single interstitial Ru atom in a-Si4O5N2, charge q = +3, E_F − E_VBM = E_g/2, mean of the per-cell minimum-energy sites by DD-PBE0 on r2SCAN geometries (remark: not checked against measurements; a learned potential made the glass) → solution energy (atomic Ru reference) 2.51 eV
titanium disilicide (space group Cmcm), interstitial O atom (O_i), lowest-energy site, O coordinated by 2 Si and 2 Ti, relative to gas-phase O2 by r2SCAN+rVV10 on rescaled r2SCAN geometries (remark: not checked against measurements) → dissolution energy neglecting zero-point vibrations -0.76 eV, solution energy including r2SCAN zero-point energy -0.71 eV